Q: What does PBEsol give for Cu substituting for Ni (site 2 of 2) in TiNi6Zn (space group P4/mmm) (1 in 24) (remark: doubtful: two programs disagree under PBEsol)?
A: The net spin moment of the cell is 2.173 μB.

Task: estimate the PBEsol result for the point defect Zn_{Co} in rhombohedral OsCoF6 (space group R-3, #148) (1 out of 4) (remark: doubtful: two programs disagree under PBEsol).
Answer: net spin moment of the cell 17 μB

Q: What does PBEsol give for the point defect C_{N} (site 2 of 3) in triclinic MoCa2N3 (space group P-1, #2) (1 out of 18)?
A: The net spin moment of the cell is 1 μB and the largest spin moment on one atom is 0.148 μB.

Task: estimate the r²SCAN+D3(BJ)-ATM result for the point defect As_{Si} in reidite (ZrSiO4) (1 out of 4).
Answer: net spin moment of the cell 1 μB and largest spin moment on one atom 0.187 μB

Task: estimate the mBEEF result for vanadium substituting for magnesium in cubic MgO (space group Fm-3m, #225) (1 out of 27).
Answer: net spin moment of the cell 3 μB and largest spin moment on one atom 2.666 μB

Q: What does r²SCAN+rVV10 give for the point defect Cr_{Sn} (site 2 of 3) in trigonal ordered Sn0.75Ge0.25S0.75Se1.25 (space group P3m1, #156) (1 out of 12)?
A: The net spin moment of the cell is 2.043 μB and the largest spin moment on one atom is 2.891 μB.

Q: What does SCAN give for the point defect Hg_{Tl} in monoclinic TlCs2As (space group P2_1/m, #11) (dopant: Hg, 25%) (remark: doubtful: the moment doesn't fit the electron count, so bands are partly filled on this k-mesh)?
A: The net spin moment of the cell is 0.574 μB and the largest spin moment on one atom is 0.048 μB.

Q: What does TASK give for Co substituting for B in BN (space group F-43m) (3.7% Co)?
A: The net spin moment of the cell is 2.014 μB and the largest spin moment on one atom is 1.629 μB.